Simulation summary

compound & symmetry & system & functional & remark & result & expt. \\
\hline
Zn$_2$STe & R3m & - & Stillinger-Weber (force field) & - & volume 24.3 Å3/atom & - \\
Li$_2$TaNbO$_6$ & R3 & $\mathrm{Na_{Li}}$ (site 1 of 2), substitution level 1/8 & PBE & - & calculated widest DOS gap near the Fermi level E$_F$ 3.413 eV; calculated gap between the highest occupied and lowest unoccupied levels 3.413 eV & - \\
cobalt(II) fluoride (CoF$_2$) & P4$_2$/mnm & $\mathrm{Bi_{Co}}$, substitution level 1/8 & PBEsol & - & a-axis lattice constant 4.771 Å; average distance from the impurity site to the 6 nearest atoms 2.240 Å & - \\
SnSTe & P3m1 & $\mathrm{N_{S}}$ (site 1 of 2), substitution level 1/8 & PBE+D3(BJ) & - & DOS near E$_F$ (about ±0.4 eV) 0.367 states/eV per atom & - \\
La$_5$YO$_9$ & Cm & - & PBEsol & - & a-axis lattice constant 20.07 Å; b-axis length 3.872 Å; unit cell dimension c 5.993 Å & - \\
ScInGa$_3$AlN$_6$ & Cm & - & AM05 & - & formation energy referenced to the Cm phases of In$_2$Ga$_3$AlN$_6$ and Sc$_2$Ga$_3$AlN$_6$ -8.969 meV/atom & - \\
Hf$_4$Se$_7$Te & Pm & $\mathrm{Br_{Se}}$ (site 4 of 7), substitution level 1/14 & PBE+D3(BJ) & - & a-axis lattice constant 6.453 Å; b-axis length 3.714 Å; unit cell dimension c 12.46 Å; average distance from the impurity site to the 3 nearest atoms 2.787 Å; relative change in mean atomic volume 0.070 % & - \\
α-MoSi2 & I4/mmm & neutral Mo vacancy, 27-atom cell, Mo-rich & MACE-MPA-0 (machine-learned potential) & - & defect formation energy 3.13 eV & - \\
PtCrSb$_2$ & - & (10$\bar{1}$0)-oriented film, ca. 7 Å thick, outermost antimony exchanged for bismuth & PBEsol & - & magnetic moment per atom 0.81 μB per atom & - \\
InGaAsSb & R3m & (11$\bar{2}$0) surface, t$_{film}$ = 8.8 Å & PBE & - & surface energy γ 0.29 J/m2 & - \\
Mo$_2$Se$_3$Te & P3m1 & $\mathrm{V_{Se}}$[0] (site 3 of 3), 24-atom simulation cell, -1.5% equibiaxial strain parallel to (0001) & PBE+D3(BJ) & - & average nearest-neighbor outward relaxation at the defect site -0.060 Å; maximum atomic displacement in the host lattice 0.079 Å & - \\
ZrTi$_3$ & Imm2 & - & WC & - & DOS near E$_F$ (about ±0.4 eV) 1.329 states/eV per atom & - \\
rock salt zinc oxide & - & (110) surface, t$_{film}$ = 9.0 Å & r2SCAN & - & conduction band minimum below the vacuum level 4.83 eV & ZnO (P63mc): electron affinity 4.35 eV (approximate) \\
CdHgBr4 & C2/m & sheet, 1 layer & HSE06@PBE & - & ionisation energy 7.78 eV & - \\
TaSnTe$_4$ & P2/m & 2D sheet, 2-layer stack & revPBE & doubtful: the k-mesh, or the interpolation on it, may be too coarse & DOS near E$_F$ (about ±0.2 eV) 0.298 states/eV per atom & - \\
w-boron nitride & - & (11$\bar{2}$0) surface, t$_{film}$ = 7.6 Å & LDA & - & ionisation energy 6.94 eV & - \\
PdNiSi$_2$ & Pmn2$_1$ & (100) surface, t$_{film}$ = 8.5 Å & LDA & doubtful: it includes the strain energy of another functional's geometry & surface energy γ 2.04 J/m2 & - \\
Ga2NAs & P3m1 & (11-20) surface, 5.4 Å film & r2SCAN & - & calculated min. direct gap 1.229 eV & - \\
SnO & - & Sb substituting for Sn in a sheet, 5.56% Sb & PBEsol & - & E$_{vac}$ − E$_F$ 2.76 eV & - \\
Cu2HfP2 & P-3m1 & - & PBEsol & - & volume 15.0 Å3/atom & - \\
monoclinic hafnium oxide & P2$_1$/c & (001) surface, t$_{film}$ = 5.2 Å & PBEsol & - & nearest-neighbor distance averaged over all atoms 1.983 Å; vertical distance between the film's topmost and bottommost nuclei 4.467 Å; smallest interatomic separation 1.973 Å & - \\
YScN$_2$ & Pmmn & $\mathrm{V_{N}}$[0] (next to 4 Sc and 2 Y), pure-element reservoirs, 32-atom supercell & MACE-MPA-0 (machine-learned potential) & - & defect formation energy 2.97 eV & - \\
palladium ditelluride (PdTe$_2$) & P$\bar{3}$m1 & - & PET-MAD-S 1.6 (machine-learned potential) & - & formation energy -0.35 eV atom⁻¹ & formation enthalpy -75.75 kJ/mol (298.15 K, solution calorimetry) \\
Pb$_6$S$_5$Se & C2/m & - & PBE & without LO-TO splitting & highest optical phonon frequency at Γ 214 cm^-1 & - \\